Calculated properties

TaPd (P4/nmm) by HISS (remark: without LO-TO splitting) → highest Γ-point phonon frequency 212 cm⁻¹
rhombohedral Al3InSb3As (R3m, #160) by r2SCAN (remark: doubtful: the gap is so narrow that the bands may be inverted) → directional harmonic mean hole mass ⟨1/m_h*⟩⁻¹ 0.156 m₀
Hf3Ru2Pd (P4/mmm) by MACE-MPA-0 (machine-learned potential) (remark: without LO-TO splitting) → highest Γ-point phonon frequency 167 cm⁻¹
orthorhombic Li5Mn (Cmmm, #65) by PBEsol (remark: not the ground state) → mean density of states in a window of roughly ±0.2 eV centred on E_F 0.689 states/eV per atom, spin polarization ratio near the Fermi energy -37.21 %, maximum local spin moment 4.202 Bohr magnetons